Computed values

Compound; Space group; Case; Method; Density of states within about 0.4 eV of the Fermi energy [states/eV per atom]; Spin polarization around the Fermi energy [%]; Highest spin magnetic moment among all atomic sites [Bohr magnetons]
FeCoSi; P-3m1; under -1.2% of biaxial strain in the (0001) plane (on the ordered crystal's own axes); DFT-r2SCAN; 0.317; 38.47; 2.914